Calculated properties

r2SCAN gives Hf1 La7 in #225 a sizes of spin moments (with spin-orbit coupling, Hf) of 0.40 μB.

r2SCAN gives Al1 Ce1 Pt2 Si1 in #129 a sizes of spin moments (with spin-orbit coupling, Ce) of 0.83 μB.